Simulation summary

Calculations on Ga2CuLiSe4 in I-4 with PET-MAD-S 1.6 (machine-learned potential) yield a compression modulus of 50 GPa. Calculations on CoVGe in P63/mmc (biaxial ε∥ = -2.4%, (0001) plane) with HSE yield a lowest ω_opt(Γ) (< 0 if imaginary) of -98.67 cm^-1. Calculations on In2RhAu in P4/mmm with r²SCAN yield an average volume per atom of 18 Å³/atom. With GGA-PBEsol, we obtain for Cd3Mg2Se5 in R3m (+3.6% shear strain between [1-100] and [11-20]) (remark: without LO-TO splitting) a highest optical phonon frequency at Γ of 303 cm^-1.